Q: What does HSE give for interstitial oxygen close to the interface of SiO2 with the (11-20) face of 4H-SiC (amorphous SiO2 layer, 1.0 Å away from interface 2, bonded to 2 silicon atom(s) when the charge is +2 and 2 when it is -2) (remark: one site in one model; includes a wider rearrangement of the stack; its rebonding leaves an atom further out short of a bond; the defect moves or rebonds away from this site; its depth differs with its charge; this method missed its lab check)?
A: The effective correlation energy U (charge 0) is 1.08 eV.

Q: What does HISS give for interstitial H near the GeO2/Ge(111) interface (amorphous GeO2 layer, 5.8 Å away from interface 1, bonded to 1 oxygen atom(s) when the charge is +1 and 1 when it is -1) (remark: one site in one model; includes a wider rearrangement of the stack; the H stays a proton, with its electrons on the stack's own atoms; its depth differs with its charge; the same calculation in HSE06 missed its lab check)?
A: The effective correlation energy U (charge 0) is -0.89 eV.

Task: estimate the HSE result for Ga on Hf's site near the interface of amorphous HfO2 on amorphous InGa3Zn2O8 (1.9 Å into the amorphous HfO2 from interface 1, at a site bonded to 6 O) (remark: one site in one model; involves a charge at which the stack's own anions bond to each other; not converged with the cell's size; this method missed its lab check).
Answer: effective correlation energy U (charge 0) -0.66 eV

Q: What does HSE give for Sc on Hf's site near the interface of amorphous HfO2 on amorphous SiO2 (0.0 Å into the amorphous HfO2 from interface 2, at a site bonded to 7 O) (remark: one site in one model; involves a charge at which the stack's own anions bond to each other; this method missed its lab check)?
A: The effective correlation energy U (charge 0) is -0.28 eV.

Task: estimate the r²SCAN result for a Ge vacancy near the interface of SiO2 on relaxed Si0.25Ge0.75(001) (2.1 Å into the Si0.25Ge0.75 from interface 2, at a site bonded to 2 Ge + 2 Si) (remark: one site in one model; the carrier is trapped on other atoms nearby; not converged with the cell's size; the same calculation in HSE06 missed its lab check).
Answer: effective correlation energy U (charge 0) 0.41 eV and effective correlation energy U (charge -1) 0.34 eV

Task: estimate the HISS result for an Al vacancy near the heterointerface of Al0.25Ga0.75N grown pseudomorphically on GaN(0001) (3.5 Å into Al0.25Ga0.75N from interface 2, N-face GaN (000-1) / Al0.25Ga0.75N, 4-fold N coordination) (remark: one site in one model; the defect moves or rebonds away from this site; the same calculation in HSE06 missed its lab check).
Answer: effective correlation energy U (charge +3) 1.05 eV

Q: What does r²SCAN give for an N vacancy near the interface of Si3N4 on polar Al0.25Ga0.75N surfaces (3.9 Å from interface 1 toward the Al0.25Ga0.75N bulk, metal-polar (0001) Al0.25Ga0.75N/Si3N4 boundary, bonds to 4 Ga) (remark: one site in one model; the same calculation in HSE06 missed its lab check)?
A: The effective correlation energy U (charge +2) is -0.03 eV, the effective correlation energy U (charge +1) is 2.29 eV and the effective correlation energy U (charge 0) is 0.34 eV.

Task: estimate the TASK result for an O vacancy near the interface of orthorhombic Hf0.5Zr0.5O2(100) on amorphous Al2O3 (2.1 Å into the orthorhombic Hf0.5Zr0.5O2 from interface 2, at a site bonded to 1 Hf + 2 Zr) (remark: one site in one model; the same calculation in HSE06 missed its lab check).
Answer: effective correlation energy U (charge +1) 0.59 eV, effective correlation energy U (charge 0) 1.16 eV and effective correlation energy U (charge -1) -0.03 eV

Task: estimate the HSE result for interstitial O in amorphous In-Ga-Zn oxide (In:Ga:Zn = 2:1:3) (at a site where it rests at charge 0 as a peroxide ion, with O bonded to Zn at 2.01 Å, Ga at 2.13 Å, Zn at 2.39 Å, and O bonded to Zn at 1.98 Å, Zn at 2.09 Å, In at 2.50 Å) (remark: a learned potential made the glass; not checked against measurements, and a related check on crystals missed; a single hole may be bound too weakly; one site in one model; includes a lasting rearrangement of the glass).
Answer: effective correlation energy U -0.64 eV

Task: estimate the HSE06 (relaxed in HSE06) result for self-trapped holes (a peroxide at charge +2) in amorphous Ga-Zn oxide (Ga:Zn = 1:2) (avg. of sites at the VB top) (remark: a learned potential made the glass; not checked against measurements, and a related check on crystals missed).
Answer: effective correlation energy U -0.36 eV

Q: What does r²SCAN give for a Si vacancy near the interface of Al2O3 on Si(001) (8.6 Å into the Si from interface 2, the lower (001) face of Si against Al2O3, at a site bonded to 4 Si) (remark: one site in one model; a nearby site is lower; a lower state of another sort isn't counted; not converged with the cell's size; the same calculation in HSE06 missed its lab check)?
A: The effective correlation energy U (charge -2) is -0.04 eV and the effective correlation energy U (charge -3) is 0.49 eV.

Task: estimate the HSE06+D3(BJ) result for a Mo vacancy (V_Mo) close to the interface between amorphous HfO2 and the underlying monolayer MoS2 (3.1 Å into monolayer MoS2 from interface 2, site bonded to 6 S) (remark: one site in one model; not converged with the cell's size; a broken-symmetry spin state; this method missed its lab check).
Answer: effective correlation energy U (charge +3) 0.27 eV

Task: estimate the r²SCAN result for near-interfacial nitrogen vacancy in the Si3N4/GaN(1-100) system (interface 2, depth 4.1 Å into a-Si3N4, 3 silicon neighbors) (remark: one site in one model; the same calculation in HSE06 missed its lab check).
Answer: effective correlation energy U (charge 0) -0.03 eV

Q: What does HISS give for a near-interface O vacancy at the nitrided SiO2/Si(001) interface (interface 1, depth 4.0 Å into a-SiO2, 2 silicon neighbors) (remark: one site in one model; the same calculation in HSE06 missed its lab check)?
A: The effective correlation energy U (charge +1) is -1.91 eV.

Task: estimate the r²SCAN result for N on Si's site near the interface of pseudomorphic Si0.75Ge0.25 on Si(001) (7.9 Å from interface 1 on the Si0.75Ge0.25 side, at a site with 1 Ge and 3 Si nearest neighbours) (remark: one site in one model; the same calculation in HSE06 missed its lab check).
Answer: effective correlation energy U (charge 0) 0.46 eV

Task: estimate the HISS result for an Al vacancy near the interface of pseudomorphic Al0.5Ga0.5N on GaN(0001) (1.6 Å into the Al0.5Ga0.5N from interface 1, the Ga face, (0001), of GaN against Al0.5Ga0.5N, at a site bonded to 4 N) (remark: one site in one model; the same calculation in HSE06 missed its lab check).
Answer: effective correlation energy U (charge -1) 0.52 eV and effective correlation energy U (charge -2) 0.44 eV

Q: What does HSE give for interstitial H near the interface of Al2O3 on cation-terminated In0.5Ga0.5As(001) (4.4 Å into the amorphous Al2O3 from interface 1, the upper cation-terminated (001) face of In0.5Ga0.5As against Al2O3, bonded to 1 O at charge +1, bonded to 1 Al at charge -1) (remark: one site in one model; not converged with the cell's size; its depth differs with its charge; this method missed its lab check)?
A: The effective correlation energy U (charge 0) is -4.46 eV.

Q: What does HSE give for interstitial O near the interface of HfO2/SiO2 on Si(001) (0.1 Å into the amorphous SiO2 from interface 2, the first interface of SiO2 with HfO2, bonded to 1 Hf + 1 O + 1 Si at charge 0, bonded to 1 Hf + 1 Si at charge -2) (remark: one site in one model; the defect moves or rebonds away from this site; its depth differs with its charge; this method missed its lab check)?
A: The effective correlation energy U (charge -1) is -2.11 eV.

Q: What does HSE give for a Si monovacancy near the interface between Si2N2O and Si(001) (2.1 Å into the Si from interface 2, at a site bonded to 4 Si) (remark: one site in one model; this method missed its lab check)?
A: The effective correlation energy U (charge +1) is 0.38 eV and the effective correlation energy U (charge 0) is 0.96 eV.

Task: estimate the HSE result for an Al vacancy near the interface of SiO2 on polar Al0.25Ga0.75N surfaces (in Al0.25Ga0.75N, 3.9 Å from interface 2 (Al0.25Ga0.75N (000-1), N face, against SiO2), 4 N neighbours) (remark: one site in one model; not converged with the cell's size; this method missed its lab check).
Answer: effective correlation energy U (charge -1) -0.09 eV

Task: estimate the HISS result for a Si vacancy near the interface of a HfO2/SiO2 bilayer on Si0.75Ge0.25(001) strained to match Si (at 3.1 Å into Si0.75Ge0.25 off interface 4, the Si0.75Ge0.25 (001) lower face bordering SiO2, with bonds to 2 Ge and 2 Si) (remark: one site in one model; a nearby site is lower; a lower state of another sort isn't counted; not converged with the cell's size; the same calculation in HSE06 missed its lab check).
Answer: effective correlation energy U (charge 0) 0.29 eV and effective correlation energy U (charge -1) 0.52 eV

Q: What does HSE give for O interstitial (O_i) near the interface, o-Hf0.5Zr0.5O2(100) on a-SiO2 (1.6 Å into the orthorhombic Hf0.5Zr0.5O2 from interface 2, bonded to 2 Hf + 1 O + 1 Zr at charge +2, bonded to 1 Hf + 2 Zr at charge -2) (remark: one site in one model; its depth differs with its charge; this method missed its lab check)?
A: The effective correlation energy U (charge +1) is 0.35 eV.

Task: estimate the r²SCAN result for an O vacancy near the interface of amorphous SiO2 on β-Ga2O3(010) (0.4 Å into the amorphous SiO2 from interface 1, at a site bonded to 2 Ga + 1 Si) (remark: one site in one model; not converged with the cell's size; the same calculation in HSE06 missed its lab check).
Answer: effective correlation energy U (charge +1) -1.16 eV

Q: What does HSE give for interstitial O in a-InGaZnO4 cooled at a rate of 270 K ps⁻¹ (site where the defect resides as a peroxide in charge state 0, first O coordinated by In (2.15 Å), In (2.21 Å), Zn (2.36 Å), second O by Zn (1.99 Å), Zn (2.12 Å)) (remark: a learned potential made the glass; not checked against measurements, and a related check on crystals missed; a single hole may be bound too weakly; one site in one model; a lower form of another sort isn't counted)?
A: The effective correlation energy U is -1.05 eV.